{"compound": "nitrided SiO2 on (001) silicon", "system": "Si atom (bonded to 4 O at 1.61 to 1.63 Å; bonded to the added O; 5.7 Å into the amorphous SiO2 from the other interface) at a Si dangling bond (backed by three O) with added OH (charge 0; 5.4 Å into the amorphous SiO2 from the interface) in a stack", "method": "hybrid DFT (HSE06)", "remark": "one small model of the interface", "ground-state IAO charge of Si [e]": 1.83}
{"compound": "N-incorporated SiO2 on 4H-SiC(11-20)", "system": "Si atom (bonded to 1 H at 1.48 Å, 1 N at 1.81 Å and 2 C at 1.82 to 1.92 Å; 5.7 Å from the defect's centre; 0.7 Å into the 4H-SiC from the interface) at interstitial H (charge -1; 2.4 Å into the amorphous SiO2 from the interface) in a stack", "method": "hybrid DFT (HSE06)", "remark": "one small model of the interface", "ground-state IAO charge of Si [e]": 1.03}
{"compound": "Si3N4 with an overlayer of SiO2", "system": "Si atom (bonded to 3 N at 1.60 to 1.68 Å; 2.1 Å from the defect's centre; 6.6 Å into the amorphous Si3N4 from the interface) at an N vacancy (charge 0; spin moment 1 μB; 6.2 Å into the amorphous Si3N4 from the interface) in a stack", "method": "hybrid DFT (HSE06)", "remark": "one small model of the interface", "ground-state IAO charge of Si [e]": 1.42}